Simulation summary

orthorhombic In4Al3Sb4As3 (No. 44), same cell size and shape as Ga4Al3Sb4As3 by r²SCAN → mean nearest-neighbour distance 2.550 Å, ⟨d⟩ from the In site to its 4 NNs 2.606 Å